DFT (r2SCAN) run on Si dangling bond (backed by three O) with B in place of the Si near the interface of nitrided SiO2 on Si(001), 5.9 Å into the amorphous SiO2 from interface 1 (remark: one site in one model; shallow levels aren't counted) finished: Fermi-level-independent charge state within the band gap of Si = 0.00 e
hybrid DFT (HSE06) run on interstitial O near the interface of Si4O5N2 on Si(001), 5.4 Å into the Si from interface 1, bonded to 2 Si at charge 0 (remark: one site in one model; shallow levels aren't counted) finished: Fermi-level-independent charge state within the band gap of Si = 0.00 e
HISS run on Si on Hf's site near the interface of Hf0.5Zr0.5O2/SiO2 on Si(001), 0.8 Å into the amorphous SiO2 from interface 2, the first interface of SiO2 with Hf0.5Zr0.5O2, at a site bonded to 5 O (remark: one site in one model; shallow levels aren't counted; includes a wider rearrangement of the stack) finished: Fermi-level-independent charge state within the band gap of Si = 0.00 e
hybrid DFT (HSE06) run on regular Hf atom (as a self-trapping site) near the interface of HfO2/SiO2 on Si(001) (model 2), 0.5 Å into the amorphous SiO2 from interface 2, the first interface of SiO2 with HfO2, at a site bonded to 5 O (remark: one site in one model; shallow levels aren't counted) finished: Fermi-level-independent charge state within the band gap of Si = 0.00 e